Simulation summary

[r2SCAN on r2SCAN+rVV10 geometries] O(2×2)/Ru(0001) surface with hcp-site O at 1/4 ML coverage, surface Ru atom (bonded to 9 Ru, and to S of the adsorbate; 1.2 Å below the adsorbate-free surface's top heavy atom) beside intact adsorbed H2S, adsorbed at an areal density of 0.99/nm²: Bader charge on Ru in the ground state = 0.04 e, q_Bader(Ru) with the core hole (hole charge included) = -0.26 e